Within HSE06 on r²SCAN+rVV10 geometries, a freestanding Hf₀.₅Zr₀.₅O₂ membrane with (011) faces and 6 cation layers, derived from the monoclinic P21/c polymorph (Hf and Zr in alternate planes, bare) (remark: this method missed its lab check; the k-mesh can miss a band edge) is found to have an ionisation potential from the bulk valence band maximum averaged over the two faces of 6.96 eV.